According to LDA+SOC, the cubic InMgRhZr(110) surface (space group #216) (11.6 Å slab) has a work function of 4.1 eV.

At the r2SCAN+SOC level, the monoclinic S3Zr2(010) surface (space group #12) (10.7 Å slab) shows a work function of 4.0 eV.